Computed values

monoclinic hafnium oxide, complex of N in an interstitial position and H in an interstitial position (Nᵢ–Hᵢ), net spin moment: 1 μB for charge +1, 0 μB for charge 0, metastable defect configuration for charge 0 / HSE06 hybrid DFT (remark: one charge is never the lowest (negative U); the host also self-traps holes; such values missed their lab check) / PL band width W(0 K) for hole capture by the 0 state: 0.55 eV